First-principles data

r2SCAN meta-GGA predicts that Y2NiCu in P21/m has a resistivity–mean free path product along the worst axis of 26.2 ×10⁻¹⁶ Ω m².
r2SCAN+rVV10 predicts that niobium disulfide in R-3m has an electron occupation of the 4d subshell per niobium atom of 4.0, an electron occupation of the 3p subshell per sulfur atom of 4.4 and an occupied S 3p band centre relative to E_F of -3.71 eV.
r2SCAN meta-GGA predicts that Zr4NS5 in C2/m has a mean net atomic charge of Zr from Bader analysis of 1.97 e, a mean net atomic charge of N from Bader analysis of -2.00 e and a mean net atomic charge of S from Bader analysis of -1.17 e.
r2SCAN+rVV10 predicts that Sr6Ge2ON in Fm-3m has a mean net atomic charge of Sr from Bader analysis of 1.34 e, a mean net atomic charge of Ge from Bader analysis of -2.23 e, a mean net atomic charge of O from Bader analysis of -1.56 e and a mean net atomic charge of N from Bader analysis of -2.02 e.
r2SCAN+U predicts that Ra2CaNpO6 in C2/m has a largest spin magnetic moment in an atom-centered sphere of 1.05 μ_B.
r2SCAN meta-GGA gives CaMg2In in Pmmn a hyperbolic window width of 0.00 eV and an average interband ε₂ between 800 and 2500 nm of 38.
r2SCAN meta-GGA gives Ba4GaAl3 in Pmm2 an electron occupation of the 3p subshell per aluminum atom of 2.8 and an occupied Al 3p band centre relative to E_F of -1.48 eV.
r2SCAN meta-GGA gives LiPTeO5 in P-1 a splitting of the top two valence bands of 0.35 eV.
r2SCAN meta-GGA gives Hf3InC2 MAX phase a C11 of 351 GPa, a C12 of 79.6 GPa, a C13 of 73.5 GPa, a C33 of 291 GPa and a C44 of 103 GPa.
r2SCAN+rVV10 predicts that TlCu2SnBr8 in P-1 has an average electron effective mass of 4.30 m₀.
r2SCAN meta-GGA predicts that Y6GaP2S3 in C2/m has a G of 55.7 GPa, a tensile modulus of 137 GPa, a Poisson's ratio (μ) of 0.23, a volumetric mass density of 4.66 g/cm3, an inverse volume compressibility of 84.3 GPa and a Ranganathan–Ostoja-Starzewski anisotropy index of 0.61.
r2SCAN+rVV10 predicts that NaGeVS3 in P21/m has a cell volume per atom of 20 Å³/atom.